Cu in Fm-3m, Ta-P pair (Ta on Cu's site and P on Cu's site), 108-site supercell, 4.46 Å apart, on lattice sites 4.37 Å apart, sharing 2 host neighbours
functional: DFT-r2SCAN
closest P-Cu contact: 2.49 angstrom
P off-site displacement: 0.06 angstrom